C26H38Ge2N4 (P-1) by r2SCAN+rVV10 → calculated energy band gap 2.45 eV
C20H28S4 (P-1) by r2SCAN+rVV10 → C24 2.1 GPa, C25 -0.2 GPa, C26 -2.0 GPa, C34 -1.7 GPa, C35 2.2 GPa, C36 1.2 GPa
potassium strontium lanthanum telluride (KSr2LaTe4) (P2/m) by r2SCAN+rVV10 → first-neighbor distance r(La–Te) 3.23 Å, first-neighbor distance r(Sr–Te) 3.27 Å, first-neighbor distance r(K–Te) 3.35 Å
Pu2Te4O11Cl2 (P-1) by HSE → calculated energy band gap 2.87 eV
Tl3ScSb2S6 (C2/m), 121Sb Mössbauer spectrum by r2SCAN+rVV10 → Sb IS vs. InSb -8.40 mm/s, Sb quadrupole coupling constant 0.20 mm/s, EFG tensor eigenvalue Vzz for Sb -0.45 ×10²¹ V/m², Sb quadrupolar asymmetry parameter ηQ 0.34
rubidium sodium iridium oxide (Rb2NaIrO6) (Fm-3m) by HSE → calculated energy band gap 1.34 eV
yttrium silver germanide (Y2AgGe3) (Fmmm) by r²SCAN → atomic volume 21.1 Å3/atom
WOTe7Cl5 (Pcca) by r2SCAN+rVV10 → calculated minimum direct energy gap 0.64 eV, calculated E_gap with SO coupling 0.55 eV
CuAsS (R-3m) by r2SCAN+rVV10 → Drude plasma energy ħΩ_p 3.90 eV, Fermi velocity vF (rms) 4.08 ×10⁵ m/s, product of electrical resistivity ρ and carrier mean free path λ 14.0 ×10⁻¹⁶ Ω m², ωp,min 3.02 eV, highest plasma frequency ωp in any direction 4.27 eV, product of resistivity and electron mean free path along the most favourable axis 11.6 ×10⁻¹⁶ Ω m²
PuTeO5 (Pbcm) by r2SCAN+rVV10 → Pu atomic magnetic moment μ(Pu) 1.64 Bohr magnetons
Nb13Rh3 (Amm2) by r²SCAN → R(450 nm) 60 %, R(550 nm) 65 %, R(633 nm) 68 %, R(650 nm) 68 %
Mg4NiIn intermetallic (Immm) by r²SCAN → interband contribution to ε2 at 0.5 eV 67, interband contribution to ε2 at 0.75 eV 41, interband contribution to ε2 at 1 eV 62, interband contribution to ε2 at 1.25 eV 65, interband contribution to ε2 at 1.5 eV 46, interband contribution to ε2 at 2 eV 25
potassium sodium thorium oxide (K3NaTh2O6) (C2/c) by r2SCAN shifted to the HSE06 gap → absorption threshold for vertical transitions at α = 1 μm⁻¹ 5.71 eV, calculated E_onset − Eg 0.44 eV, absorption threshold for vertical transitions at α = 10 μm⁻¹ 6.20 eV, direct optical absorption coefficient α at λ = 589 nm 0.00 per μm, ideal PCE at 0.5 μm absorber thickness (direct transitions only) 0.0 %
C24H20N6O2 (P-1) by r2SCAN+rVV10 → first-neighbor distance r(H–O) 1.00 Å, first-neighbor distance r(C–H) 1.08 Å, first-neighbor distance r(C–N) 1.33 Å, first-neighbor distance r(C–O) 1.36 Å, nearest-neighbour C–C distance 1.38 Å
Mg6Ir2Cu intermetallic (P-3m1) by r²SCAN → DOS(EF) (with SOC) 0.40 per eV per atom, spin-orbit-corrected cohesive energy E_coh 3.24 eV/atom
TaCu3Po2Se2 (Cmm2) by r2SCAN+rVV10 → E_hull 59 meV per atom, E_coh per atom 4.18 eV/atom, theoretical density 7.95 g/cm^3, energy of formation including the spin-orbit interaction -0.255 eV/atom
lanthanum manganese ruthenium silicide (LaMnRuSi2) (I-4m2) by r²SCAN → C11 221 GPa, C12 83.9 GPa, C13 81.6 GPa, C33 158 GPa, C44 97.2 GPa, C66 92.6 GPa
BiCrO3 (R3m) by r2SCAN+U → magnitude of the spin contribution to the chromium magnetic moment in the presence of SOC 2.37 Bohr magnetons
Na3NpTi2S6 (C2/m) by HSE → calculated minimum direct energy gap 0.92 eV
Y3Pd2AuIn3 (P-62m) by r²SCAN → Y 4d orbital occupancy per atom 2.0, mean energy of the filled yttrium 4d states measured from the Fermi level -2.21 eV, Pd 4d orbital occupancy per atom 9.3, mean energy of the filled palladium 4d states measured from the Fermi level -3.25 eV, Au 5d orbital occupancy per atom 9.5, mean energy of the filled gold 5d states measured from the Fermi level -5.18 eV
LaRhAsO (P4/nmm) by r²SCAN → EFG tensor eigenvalue Vzz for As -4.00 ×10²¹ V/m², As quadrupolar asymmetry parameter ηQ 0.00, magnitude of the As quadrupole coupling constant 30.1 MHz, max. NQR freq. (As) 15.0 MHz, EFG tensor eigenvalue Vzz for O 0.86 ×10²¹ V/m², O quadrupolar asymmetry parameter ηQ 0.00
sodium promethium samarium sulfide (Na4Pm3SmS8) (R-3m) by r2SCAN shifted to the HSE06 gap → n(E ⊥ c) at 589 nm 2.41, refractive index along the c axis at 589 nm 2.26
Ag4Al (I4/m) by r²SCAN → E_f -0.03 eV/atom
cesium chromium plutonium oxide (Cs2CrPu3O12) (C2/m) by r2SCAN+U → E_hull 189 meV per atom, theoretical density 6.70 g/cm^3
TiNiCu intermetallic (I4mm) by r²SCAN → EFG tensor eigenvalue Vzz for Ti 0.86 ×10²¹ V/m², Ti quadrupolar asymmetry parameter ηQ 0.00, magnitude of the Ti quadrupole coupling constant 5.12 MHz, max. NQR freq. (Ti) 1.10 MHz, EFG tensor eigenvalue Vzz for Ni -2.52 ×10²¹ V/m², Ni quadrupolar asymmetry parameter ηQ 0.00
LiPaSb2S6 (R3) by r2SCAN+rVV10 → electron effective mass 22.00 m_0
SbBO3 (C2/c) by r2SCAN+rVV10 → O 2p orbital occupancy per atom 5.0, O 2p-band center vs. VBM (occupied states) -3.44 eV
sodium titanium vanadium oxide (Na3TiV2O6) (C2/m) by r2SCAN+U → calculated energy band gap 0.83 eV
MgPt2In4 intermetallic (R-3m) by r²SCAN → R(450 nm) 47 %, R(550 nm) 68 %, R(633 nm) 74 %, R(650 nm) 75 %
calcium platinum antimonide (CaPt2Sb2) (P21/m) by r²SCAN → unscreened Drude plasma energy 3.77 eV, minimum principal-axis bare plasma energy ħω_p,min 2.61 eV, lowest volume plasmon energy Ep 13.60 eV, −Re(ε)/Im(ε) at a wavelength of 633 nm 0.40, opaque-surface solar absorptance α_sol 43 %, luminous transmittance of a 10 nm thick film 38 %
cesium beryllium chloride (CsBeCl3) (C2/m) by r2SCAN+rVV10 shifted to the HSE06 gap → refractive index in the long-wavelength limit 1.66, electronic part of the relative permittivity (εel) 2.74, refractive index at 589 nm 1.67, double refraction at long wavelengths 0.020, refractive-index anisotropy at 589 nm 0.021, Abbe no. 55
platinum copper silicide (PtCuSi) (Pnma) by r²SCAN → E_f -0.39 eV/atom